{"formula": "substitutional N on the O site near the Si3N4 surface covered with SiO2", "case": "0.3 Å into the amorphous SiO2 from interface 2, at a site bonded to 2 Si", "xc": "HSE06 hybrid DFT", "remark": "one site in one model; this method missed its lab check", "Fermi level above the amorphous Si3N4 VBM at which charge states 0 and -1 have equal formation energy [eV]": 0.45, "trap depth below the conduction band of amorphous Si3N4, 0/-1 transition [eV]": 4.00, "Fermi level above the amorphous SiO2 VBM at which charge states 0 and -1 have equal formation energy [eV]": 2.78, "trap depth below the conduction band of amorphous SiO2, 0/-1 transition [eV]": 4.69}